Relaxed structures from a DFT study of interstitial Zn near the interface of amorphous SiO2 on amorphous InGaZnO4 (model 2)

They can include metastable forms and reference structures, such as a clean host or a free molecule. Learned potentials proposed many of the starting structures, and made any amorphous part.

A periodic cell (Ga20In20O150Si35Zn21), relaxed in HSE06:
246
Lattice="11 0 0 0 11 0 0 0 26.7144" pbc="T T T"
In 8.392 5.746 0.083
In 0.019 9.08 0.063
O 3.539 9.097 0.081
Zn 9.039 1.193 0.219
O 6.985 1.458 0.176
Zn 10.751 3.543 0.63
O 7.235 3.956 0.571
O 6.727 6.909 0.72
Zn 5.904 0.132 0.924
O 6.842 9.475 0.902
O 9.775 10.593 0.987
Ga 2.576 10.557 1.081
Zn 2.714 7.603 1.203
O 9.8 7.894 1.329
O 4.012 6.299 1.704
O 4.261 0.042 1.782
O 9.537 2.437 1.761
Zn 2.374 2.606 1.751
O 1.5 9.207 1.791
O 1.022 4.099 2.046
O 1.672 0.885 2.139
O 9.098 5.377 2.069
Zn 10.758 6.601 2.337
In 8.54 9.288 2.262
Zn 10.594 0.791 2.433
In 7.951 3.483 2.614
In 5.782 6.692 2.587
O 1.546 6.876 2.932
O 3.542 3.382 3.007
In 2.9 5.311 3.195
O 6.656 2.091 3.422
O 7.511 7.699 3.433
Ga 4.618 10.315 3.47
O 8.972 10.879 3.536
Ga 1.69 8.631 3.615
O 6.815 5.135 3.666
O 3.589 8.807 3.7
Ga 8.542 6.046 3.814
O 6.416 10.267 3.769
In 0.132 3.655 3.862
Zn 4.86 2.466 4.045
Zn 1.973 0.845 4.218
O 0.215 1.674 4.229
Ga 7.418 0.736 4.439
O 9.203 4.115 4.39
O 4.509 6.324 4.405
O 10.121 6.783 4.389
O 3.923 0.675 4.49
O 0.983 10.046 4.595
Zn 10.111 0.144 5.141
O 1.601 4.708 5.077
Zn 6.945 8.747 5.1
Ga 5.792 5.234 5.357
Ga 3.781 7.789 5.423
O 1.851 7.83 5.538
O 4.618 3.741 5.609
O 8.667 1.422 5.676
O 5.071 9.097 5.949
Ga 2.831 3.676 6.095
In 0.257 6.428 6.11
O 6.726 6.834 6.143
O 8.377 9.62 6.08
O 2.451 1.864 6.222
O 6.203 1.052 6.306
In 9.052 3.353 6.43
Ga 1.161 9.511 6.44
In 4.349 0.155 6.528
O 7.06 4.318 6.458
O 0.044 10.992 6.884
O 4.078 6.735 6.982
O 9.581 5.406 7.051
O 10.981 3.065 7.237
Zn 7.907 0.497 7.315
Ga 0.956 1.508 7.285
Ga 7.804 5.903 7.342
O 2.747 9.956 7.261
Zn 6.2 2.774 7.362
O 10.922 8.373 7.445
Zn 5.616 7.864 7.478
Ga 9.114 8.905 7.556
O 2.789 4.182 7.883
O 1.196 6.226 8.104
O 8.073 2.408 8.163
Ga 3.083 6.072 8.321
Zn 0.707 4.359 8.449
O 8.304 7.494 8.433
O 4.451 0.688 8.643
O 8.447 10.203 8.751
Zn 3.377 2.578 8.932
O 1.716 1.482 8.957
O 5.48 8.849 9.05
O 5.406 3.099 9.13
O 7.23 5.353 9.065
Ga 0.697 7.829 9.244
In 3.573 9.795 9.177
O 2.65 7.821 9.551
O 4.276 5.832 9.739
Ga 8.599 2.764 9.876
Ga 5.728 4.724 9.938
Ga 8.783 6.167 9.882
O 9.962 1.547 10.019
Zn 9.932 10.609 10.002
O 0.571 9.562 10.058
In 7.181 9.016 10.19
Ga 0.683 2.026 10.345
O 1.022 3.883 10.342
O 10.456 6.971 10.311
O 9.257 4.41 10.499
In 5.188 1.346 10.557
O 3.571 2.718 10.981
O 7.381 2.078 11.15
Ga 3.694 7.111 11.066
O 3.521 10.67 11.086
O 7.978 7.219 11.216
O 6.154 10.597 11.333
O 8.826 9.786 11.479
Ga 2.45 3.999 11.637
O 6.059 4.778 11.773
Zn 10.708 4.835 11.753
O 5.316 7.781 11.795
In 1.589 10.157 11.813
O 0.855 1.101 11.88
O 2.83 5.772 12.029
In 9.709 7.971 12.347
O 2.76 8.405 12.344
In 7.735 0.376 12.456
In 4.584 9.578 12.58
Zn 7.025 3.326 12.678
In 6.783 6.49 12.764
O 1.103 3.833 12.943
O 10.85 6.314 12.986
Zn 1.646 7 13.147
O 0.228 9.15 13.288
O 6.232 1.712 13.503
In 4.325 4.49 13.689
In 0.844 1.865 13.811
O 8.139 4.456 13.767
O 8.22 7.538 13.933
O 1.885 10.976 13.981
O 9.919 2.525 14.079
O 8.295 10.742 14.242
O 5.186 10.446 14.26
O 5.489 6.235 14.386
Si 0.832 9.925 14.603
Si 5.412 0.959 14.707
Zn 0.884 4.795 14.732
Si 9.019 3.605 14.822
O 3.978 1.712 14.947
O 1.926 6.4 15.113
O 1.736 3.051 15.35
O 10.722 10.867 15.308
O 3.905 8.081 15.44
Si 8.091 7.779 15.538
Si 9.149 10.518 15.546
Si 5.244 7.205 15.666
O 1.429 8.912 15.684
O 10.045 4.601 15.792
O 8.028 2.892 15.883
O 6.54 8.133 15.867
Si 3.146 2.608 15.99
Si 2.42 7.681 15.982
O 9.083 8.957 15.991
O 6.173 1.079 16.143
O 4.077 3.917 16.299
O 8.438 6.484 16.447
O 8.671 0.44 16.772
Si 7.567 1.605 16.752
O 4.967 6.292 16.961
Si 9.454 5.445 17.126
O 2.824 1.823 17.34
Si 4.757 4.793 17.478
O 2.497 7.502 17.575
O 6.186 4.262 17.903
O 10.547 6.215 18.04
O 8.752 4.425 18.142
O 7.463 2.089 18.291
O 0.602 0.767 18.35
Si 1.906 1.725 18.64
Si 7.444 3.65 18.682
O 3.765 4.712 18.728
Si 2.554 7.879 19.14
O 1.38 3.154 19.183
O 9.846 9.736 19.259
O 2.988 9.404 19.428
Si 10.807 0.023 19.555
Si 10.834 6.528 19.631
O 2.89 1.04 19.726
O 1.101 7.51 19.723
O 3.611 6.99 19.955
Si 3.793 5.415 20.184
O 7.338 3.839 20.266
O 9.893 1.105 20.353
O 0.098 5.109 20.384
O 9.666 7.384 20.38
Si 2.575 10.617 20.421
Si 1.226 3.954 20.587
Si 9.282 8.947 20.598
O 0.979 10.533 20.573
O 5.205 5.265 20.887
O 2.599 4.711 21.003
O 7.7 9.012 20.978
Si 6.457 4.457 21.466
O 0.944 2.839 21.726
Si 9.398 0.553 21.799
O 9.836 9.942 21.818
O 7.781 0.508 21.901
O 3.249 10.622 21.862
Si 7.246 9.989 22.222
O 5.86 3.228 22.314
O 7.325 5.495 22.304
O 5.656 9.876 22.289
O 10.055 1.479 22.939
Si 4.404 10.62 22.969
Si 0.464 2.261 23.151
O 9.629 5.004 23.403
O 8.846 7.41 23.376
O 4.899 1.075 23.456
Si 8.276 5.896 23.536
Si 5.309 2.611 23.671
O 7.848 9.717 23.709
O 1.399 1.243 24.018
O 3.954 3.351 24.213
O 0.476 3.492 24.178
O 0.963 6.006 24.287
O 3.843 9.845 24.255
Si 8.893 8.673 24.386
Si 10.792 4.901 24.491
O 6.459 2.829 24.798
O 3.265 7.318 24.806
O 10.32 9.195 24.846
O 7.571 5.647 24.933
Si 4.02 8.661 25.326
Si 2.078 6.381 25.396
O 5.612 8.377 25.443
Si 1.216 1.304 25.644
Si 3.47 3.536 25.737
O 8.19 8.182 25.789
O 2.768 4.971 25.933
O 10.245 4.914 26.037
O 10.802 1.873 26.177
O 2.384 2.388 26.26
O 1.546 10.849 26.255
Si 6.365 2.914 26.416
Si 6.768 8.256 26.536
O 1.336 7.178 26.584
O 4.759 3.191 26.7

A periodic cell (Ga20In20O150Si35Zn21, charge -1, net moment 1 μB), relaxed in HSE06:
246
Lattice="11 0 0 0 11 0 0 0 26.7144" pbc="T T T"
In 8.402 5.766 0.103
In 0.014 9.069 0.06
O 3.525 9.088 0.068
Zn 9.036 1.18 0.215
O 6.981 1.458 0.155
Zn 10.742 3.533 0.636
O 7.234 3.962 0.56
O 6.718 6.92 0.711
O 6.838 9.486 0.895
Zn 5.912 0.152 0.958
O 9.771 10.577 0.979
Ga 2.568 10.552 1.077
Zn 2.703 7.594 1.207
O 9.778 7.864 1.296
O 9.52 2.421 1.742
O 4.006 6.295 1.699
O 4.254 0.03 1.776
Zn 2.361 2.6 1.771
O 1.488 9.199 1.781
O 1.012 4.082 2.044
O 1.661 0.876 2.127
O 9.092 5.365 2.074
In 8.535 9.274 2.263
Zn 10.579 0.787 2.438
Zn 10.742 6.599 2.355
In 7.945 3.476 2.613
In 5.773 6.695 2.589
O 1.54 6.873 2.921
O 3.568 3.388 2.974
In 2.901 5.307 3.203
O 6.651 2.069 3.397
O 7.509 7.692 3.428
Ga 4.612 10.304 3.469
O 8.968 10.87 3.531
Ga 1.684 8.624 3.616
O 6.802 5.128 3.663
O 3.583 8.797 3.688
Ga 8.532 6.032 3.827
O 6.412 10.257 3.757
In 0.134 3.66 3.883
Zn 4.859 2.459 4.035
Zn 1.963 0.833 4.219
O 0.21 1.669 4.22
Ga 7.407 0.729 4.444
O 9.189 4.112 4.389
O 4.505 6.32 4.41
O 10.112 6.787 4.386
O 3.916 0.671 4.477
O 0.975 10.04 4.593
Zn 10.106 0.137 5.142
O 1.621 4.706 5.073
Zn 6.944 8.741 5.101
Ga 5.79 5.229 5.36
Ga 3.779 7.785 5.426
O 1.852 7.829 5.533
O 4.624 3.726 5.605
O 8.666 1.418 5.671
O 5.067 9.095 5.942
Ga 2.838 3.665 6.097
In 0.254 6.424 6.113
O 6.73 6.835 6.145
O 8.373 9.617 6.084
O 2.453 1.851 6.223
O 6.204 1.044 6.288
In 9.05 3.348 6.434
Ga 1.159 9.504 6.444
In 4.338 0.162 6.523
O 7.056 4.318 6.465
O 0.041 10.985 6.885
O 4.081 6.732 6.989
O 9.58 5.396 7.068
O 10.984 3.054 7.229
Zn 7.903 0.492 7.314
Ga 0.958 1.497 7.289
Ga 7.802 5.902 7.35
O 2.744 9.952 7.264
Zn 6.192 2.767 7.359
Zn 5.615 7.869 7.479
O 10.926 8.367 7.457
Ga 9.121 8.906 7.56
O 2.793 4.174 7.885
O 1.202 6.226 8.119
O 8.068 2.401 8.165
Ga 3.087 6.062 8.326
Zn 0.7 4.359 8.431
O 8.319 7.494 8.449
O 4.457 0.69 8.639
O 8.453 10.206 8.755
Zn 3.385 2.571 8.932
O 1.721 1.472 8.962
O 5.414 3.097 9.136
O 7.22 5.367 9.075
O 5.483 8.842 9.061
In 3.577 9.796 9.179
Ga 0.702 7.818 9.259
O 2.655 7.82 9.568
O 4.268 5.82 9.755
Ga 8.602 2.759 9.877
Ga 5.727 4.72 9.945
Ga 8.783 6.166 9.887
O 9.969 1.547 10.013
Zn 9.938 10.609 10.006
O 0.567 9.548 10.079
In 7.194 9.017 10.189
Ga 0.688 2.029 10.344
O 1.016 3.891 10.329
O 10.476 6.941 10.346
O 9.246 4.409 10.507
In 5.193 1.34 10.56
O 3.565 2.73 10.983
Ga 3.698 7.116 11.069
O 3.531 10.68 11.095
O 7.4 2.073 11.165
O 7.992 7.217 11.234
O 6.172 10.587 11.351
O 8.848 9.785 11.497
Ga 2.444 4.016 11.616
Zn 10.719 4.872 11.72
O 6.059 4.776 11.786
O 5.316 7.771 11.814
In 1.597 10.163 11.819
O 0.856 1.103 11.881
O 2.828 5.781 12.043
In 9.723 7.967 12.36
O 2.769 8.42 12.361
In 7.757 0.372 12.466
In 4.603 9.585 12.579
Zn 7.036 3.322 12.677
In 6.787 6.492 12.77
O 1.095 3.84 12.922
O 10.865 6.301 13.028
Zn 1.656 7.027 13.156
O 0.242 9.145 13.317
O 6.25 1.711 13.526
In 4.331 4.491 13.666
In 0.853 1.889 13.802
O 8.137 4.446 13.788
O 1.872 0.001 14.005
O 8.23 7.528 13.954
O 9.921 2.512 14.106
O 5.168 10.451 14.278
O 8.28 10.727 14.269
O 5.496 6.24 14.4
Si 0.832 9.94 14.625
Si 5.411 0.963 14.714
Zn 0.853 4.839 14.675
Si 9.018 3.595 14.837
O 3.98 1.728 14.945
O 1.921 6.421 15.125
O 1.741 3.092 15.335
O 10.711 10.859 15.339
O 3.912 8.089 15.46
Si 8.092 7.773 15.554
Si 9.141 10.508 15.568
Si 5.249 7.208 15.675
O 1.446 8.939 15.713
O 10.041 4.599 15.803
O 8.033 2.885 15.907
O 6.544 8.138 15.884
Si 3.143 2.634 15.974
Si 2.424 7.694 15.992
O 9.082 8.947 16.02
O 6.159 1.083 16.162
O 4.09 3.922 16.312
O 8.429 6.479 16.472
O 8.654 0.427 16.796
Si 7.558 1.599 16.766
O 4.974 6.301 16.977
Si 9.454 5.439 17.133
O 2.809 1.838 17.319
Si 4.763 4.8 17.484
O 2.499 7.5 17.587
O 6.193 4.275 17.921
O 10.55 6.213 18.045
O 8.763 4.418 18.159
O 0.598 0.774 18.34
O 7.454 2.088 18.307
Si 1.902 1.734 18.622
Si 7.448 3.651 18.692
O 3.768 4.719 18.734
Si 2.553 7.88 19.148
O 1.377 3.159 19.178
O 9.851 9.736 19.249
O 2.989 9.406 19.433
Si 10.806 0.029 19.543
Si 10.835 6.529 19.632
O 2.89 1.045 19.704
O 1.099 7.515 19.732
O 3.606 6.993 19.972
Si 3.793 5.416 20.19
O 9.886 1.109 20.337
O 7.345 3.843 20.276
O 0.101 5.112 20.389
O 9.664 7.386 20.377
Si 2.575 10.629 20.412
Si 1.226 3.953 20.586
Si 9.281 8.95 20.587
O 0.979 10.547 20.565
O 5.207 5.268 20.891
O 2.6 4.706 21.005
O 7.698 9.016 20.962
Si 6.456 4.455 21.472
O 0.941 2.831 21.715
Si 9.39 0.558 21.784
O 9.834 9.949 21.803
O 7.773 0.511 21.877
O 3.252 10.644 21.851
Si 7.242 9.993 22.206
O 5.849 3.219 22.303
O 7.315 5.49 22.321
O 5.651 9.875 22.273
O 10.043 1.485 22.923
Si 4.403 10.619 22.963
Si 0.457 2.258 23.145
O 9.629 5.015 23.399
O 8.831 7.419 23.365
O 4.909 1.067 23.457
Si 8.275 5.901 23.545
Si 5.308 2.608 23.669
O 7.85 9.731 23.69
O 1.389 1.236 24.004
O 3.95 3.344 24.201
O 0.47 3.492 24.162
O 3.832 9.835 24.236
O 0.964 6.001 24.276
Si 8.886 8.681 24.379
Si 10.791 4.901 24.491
O 6.463 2.841 24.785
O 3.267 7.31 24.788
O 10.318 9.191 24.833
O 7.583 5.659 24.947
Si 4.012 8.657 25.319
Si 2.08 6.377 25.386
O 5.606 8.385 25.431
Si 1.211 1.297 25.636
Si 3.466 3.527 25.729
O 8.175 8.205 25.776
O 2.769 4.965 25.917
O 10.247 4.909 26.032
O 10.795 1.867 26.158
O 2.38 2.38 26.238
O 1.544 10.842 26.241
Si 6.369 2.919 26.407
Si 6.758 8.268 26.533
O 1.337 7.176 26.568
O 4.76 3.186 26.682

A periodic cell (Ga20In20O150Si35Zn20), relaxed in r2SCAN:
245
Lattice="11 0 0 0 11 0 0 0 26.7144" pbc="T T T"
O 4.733 3.225 0.01
O 3.463 9.124 0.012
In 10.979 9.068 0.029
In 8.423 5.905 0.144
Zn 9.015 1.207 0.248
O 6.985 1.539 0.198
Zn 10.716 3.565 0.642
O 7.21 4.052 0.6
O 6.642 6.989 0.701
O 6.77 9.554 0.879
Zn 5.882 0.246 0.964
O 9.735 10.573 0.982
Ga 2.536 10.546 1.063
Zn 2.678 7.609 1.181
O 9.695 7.819 1.235
O 3.945 6.286 1.68
O 4.223 0.041 1.766
O 9.538 2.441 1.803
Zn 2.342 2.572 1.759
O 1.463 9.186 1.783
O 1.014 4.087 2.049
O 1.626 0.858 2.138
O 9.091 5.376 2.114
In 8.463 9.282 2.236
Zn 10.564 0.754 2.448
Zn 10.698 6.623 2.354
In 7.908 3.488 2.605
In 5.718 6.692 2.576
O 1.481 6.864 2.928
O 3.534 3.353 2.986
In 2.829 5.278 3.173
O 6.626 2.045 3.382
O 7.472 7.687 3.415
Ga 4.596 10.282 3.442
O 8.954 10.858 3.533
Ga 1.676 8.61 3.612
O 6.766 5.119 3.655
O 3.582 8.765 3.676
O 6.399 10.238 3.742
In 0.075 3.618 3.851
Ga 8.493 6.037 3.851
Zn 4.841 2.427 4.02
Zn 1.954 0.824 4.217
O 0.192 1.636 4.244
Ga 7.386 0.713 4.444
O 9.156 4.124 4.419
O 4.457 6.286 4.412
O 10.062 6.824 4.41
O 3.901 0.642 4.465
O 0.964 10.025 4.592
Zn 10.082 0.109 5.148
O 1.581 4.675 5.057
Zn 6.919 8.726 5.086
Ga 5.756 5.204 5.347
Ga 3.765 7.75 5.448
O 1.847 7.801 5.528
O 4.614 3.679 5.595
O 8.647 1.399 5.672
O 5.057 9.067 5.948
Ga 2.817 3.632 6.069
In 0.23 6.414 6.096
O 6.729 6.813 6.102
O 8.34 9.615 6.065
O 2.456 1.804 6.223
O 6.183 1.026 6.276
In 9.02 3.329 6.441
Ga 1.13 9.479 6.435
In 4.308 0.135 6.519
O 7.024 4.303 6.462
O 0.013 10.958 6.893
O 4.104 6.699 7.03
O 10.988 3.031 7.146
O 9.558 5.379 7.115
Zn 7.881 0.485 7.318
Ga 0.947 1.466 7.29
Zn 6.146 2.754 7.331
O 2.724 9.888 7.262
Ga 7.761 5.878 7.356
O 10.879 8.335 7.407
Zn 5.652 7.848 7.469
Ga 9.079 8.884 7.54
O 2.805 4.145 7.846
O 1.206 6.223 8.061
O 8.02 2.393 8.163
Zn 0.656 4.363 8.328
Ga 3.084 6.017 8.354
O 8.204 7.503 8.424
O 4.456 0.614 8.636
O 8.453 10.202 8.743
Zn 3.368 2.531 8.916
O 1.727 1.417 8.955
O 5.381 3.059 9.11
O 7.169 5.33 9.089
O 5.456 8.759 9.079
Ga 0.688 7.787 9.213
In 3.555 9.713 9.178
O 2.645 7.716 9.623
O 9.98 1.567 9.902
Ga 8.58 2.749 9.876
O 4.122 5.644 9.887
Ga 8.742 6.127 9.897
Zn 9.988 10.625 9.944
Ga 5.698 4.651 10.003
O 0.615 9.539 9.997
O 1.113 3.899 10.134
O 10.375 7.006 10.219
In 7.204 8.958 10.16
Ga 0.688 2.061 10.324
In 5.233 1.294 10.527
O 9.253 4.386 10.521
O 3.6 2.631 11.004
O 3.555 10.605 11.097
O 7.38 2.046 11.162
Ga 3.68 7.019 11.192
O 7.925 7.168 11.239
O 6.2 10.535 11.327
O 8.889 9.783 11.443
Ga 2.495 3.995 11.459
O 0.742 1.024 11.814
O 6.059 4.665 11.819
Zn 10.657 4.784 11.831
In 1.609 10.142 11.774
O 5.318 7.67 11.863
O 3.04 5.583 12.316
In 9.665 7.995 12.293
O 2.765 8.32 12.387
In 7.787 0.343 12.458
O 1.081 3.743 12.608
In 4.643 9.523 12.573
Zn 7.017 3.27 12.773
In 6.769 6.34 12.843
O 10.813 6.391 12.857
Zn 1.427 7.202 13.31
O 0.35 9.131 13.354
O 6.33 1.636 13.588
In 0.917 2.002 13.68
O 8.149 4.436 13.825
O 1.989 0.093 13.918
O 8.243 7.45 13.935
O 9.999 2.549 14.112
O 5.404 10.297 14.246
O 8.407 10.725 14.245
In 3.433 5.146 14.313
O 5.295 6.224 14.476
Si 0.971 10.037 14.592
O 2.498 3.288 14.668
Si 5.631 0.778 14.799
Si 9.101 3.623 14.893
O 2.177 6.598 15.122
O 4.209 1.445 15.219
O 10.841 10.94 15.284
Si 8.227 7.742 15.539
Si 9.293 10.506 15.534
O 4.101 8.263 15.692
O 1.609 9.084 15.715
Si 3.378 2.625 15.849
Si 5.352 7.252 15.773
O 8.081 2.818 15.893
O 10.02 4.554 15.919
O 6.679 8.125 15.859
O 9.259 8.92 15.915
Si 2.58 7.867 16.079
O 6.408 0.849 16.224
O 4.317 3.96 16.201
O 8.508 6.504 16.534
O 8.878 0.388 16.815
Si 7.747 1.53 16.805
O 2.436 2.175 17.049
O 5.142 6.3 17.063
Si 9.512 5.425 17.197
Si 4.894 4.781 17.511
O 2.514 7.576 17.649
O 6.227 4.128 18.03
O 10.606 6.217 18.114
O 0.497 0.85 18.25
O 7.636 2.029 18.343
O 8.781 4.467 18.273
Si 1.785 1.836 18.477
O 3.758 4.704 18.638
Si 7.545 3.578 18.779
O 1.294 3.196 19.19
Si 2.587 7.91 19.228
O 9.867 9.772 19.252
O 2.909 1.07 19.369
Si 10.781 0.104 19.504
O 3.055 9.423 19.528
Si 10.863 6.561 19.695
O 1.134 7.552 19.815
O 3.651 6.96 19.966
Si 3.822 5.372 20.126
O 9.866 1.167 20.33
Si 2.615 10.772 20.312
O 7.417 3.719 20.373
O 9.682 7.428 20.415
O 0.123 5.16 20.492
O 1.018 10.698 20.492
Si 1.224 3.97 20.613
Si 9.295 8.994 20.598
O 5.266 5.176 20.755
O 2.649 4.665 20.967
O 7.703 9.064 20.954
Si 6.455 4.386 21.485
O 0.972 2.84 21.744
O 3.305 10.972 21.745
Si 9.381 0.606 21.78
O 9.855 10.003 21.804
O 7.761 0.558 21.869
O 5.611 9.941 22.224
Si 7.208 10.042 22.182
O 5.767 3.189 22.319
O 7.239 5.449 22.379
O 10.028 1.527 22.931
Si 4.369 10.693 22.925
Si 0.45 2.279 23.163
O 9.577 5.013 23.426
O 8.76 7.425 23.362
O 4.927 1.052 23.606
Si 8.22 5.901 23.576
Si 5.278 2.62 23.722
O 7.806 9.762 23.669
O 1.369 1.248 24.033
O 3.709 9.798 24.091
O 3.904 3.345 24.24
O 0.453 3.51 24.192
O 0.919 6.024 24.274
Si 8.83 8.703 24.359
Si 10.753 4.914 24.505
O 6.443 2.925 24.817
O 3.236 7.3 24.792
O 10.276 9.196 24.805
O 7.561 5.694 25.005
Si 3.946 8.693 25.25
Si 2.035 6.384 25.388
O 5.552 8.475 25.38
Si 1.167 1.307 25.659
Si 3.427 3.54 25.769
O 8.114 8.264 25.772
O 2.7 4.968 25.949
O 10.228 4.939 26.06
O 10.754 1.889 26.188
O 2.352 2.372 26.288
O 1.472 10.839 26.255
Si 6.355 3.003 26.439
Si 6.681 8.336 26.508
O 1.291 7.195 26.571
